- L12 Pd3Pt in Pm-3m, neutral Pd-on-Pt antisite, 32-atom cell: vdW-DF-cx average DOS within approximately ±0.4 eV of the Fermi level 1.547 states/eV per atom
- tetragonal tungsten silicide in I4/mmm, neutral Si monovacancy, 27-atom simulation cell: DFT-PBE average DOS within approximately ±0.4 eV of the Fermi level 0.336 states/eV per atom
- ordered Sn0.5Ge0.5O2 in P2/c, neutral O monovacancy (next to 1 Ge and 2 Sn), pure-element reservoirs, 24-atom supercell: SevenNet-0 (machine-learned potential) E_f 4.27 eV
- RhCo(11-20) surface in P-6m2, 8.0 Å thick film: DFT-PBE net magnetization 1.38 μB per atom
- ordered InP0.6Sb0.4(11-20) surface in R3m, 6.5 Å thick film: DFT-r2SCAN E_vac − E_CBM 4.42 eV
- LiAuSn2 in P-3m1, (10-10) surface, 3.8 Å film: rev-vdW-DF2 average DOS within approximately ±0.2 eV of the Fermi level 0.447 states/eV per atom
- hafnium silicon selenide (HfSiSe) in P4/nmm, (100)-oriented surface, 3.6 Å thick film: DFT (LDA) electron work function 4.77 eV
- ordered Sb2Se1.5Te1.5, Bi dopant on a Se site (site 3 of 3) in a sheet, 1 of 6 replaced: DFT-r2SCAN (remark: doubtful) substitution energy 1.21 eV
- gallium(III) phosphate (GaPO4) in I-4, (100)-oriented surface, 4.9 Å thick film: DFT-PBEsol E_vac − E_CBM 5.21 eV
- ordered Ba0.25Sr0.75SiN2 in Cm: DFT-PBEsol average distance from Ba to its 6 nearest neighbors 2.805 Å, average distance from Sr to its 6 nearest neighbors 2.770 Å
- Cd5HgS6 in P3m1: HSE06@PBE computed widest band gap in the vicinity of the Fermi level 1.625 eV, computed highest occupied to lowest unoccupied eigenvalue gap 1.625 eV
- ordered CdS0.8Se0.2 in R3m, neutral S self-interstitial, pure-element reservoirs, 30-atom supercell: DFT-r2SCAN E_f 1.48 eV
- HgZn5S3Se3 in P3m1, Al dopant on a Zn site (site 1 of 5), 1 of 15 replaced: PET-MAD-S 1.6+D3(BJ) (machine-learned potential) substitution energy -0.14 eV
- LaSi2NbO8(100) surface in I-4m2, 6.9 Å thick film: DFT-PBEsol E_vac − E_CBM 4.61 eV
- MoW5C3Si3 in P31m: SevenNet-0 (machine-learned potential) B_0 264 GPa
- In4As3Sb in R3m, Cd substituting for In (site 1 of 4), 25% Cd: DFT-PBEsol (remark: doubtful) net spin magnetic moment per cell 0.147 μB, highest spin magnetic moment among all atomic sites 0.052 μB